Simulation summary

Crystal, Space group, Case, Theory, "Shortest Ga-Sb distance (among the unstrained crystal's neighbours, at the highest stress) [Å]", "Longest Ga-Sb distance (among the unstrained crystal's neighbours, at the highest stress) [Å]"
GaSb (gallium antimonide), F4̄3m, "under (111)[112̄] shear, all other stress components relaxed", r²SCAN, 2.64, 2.72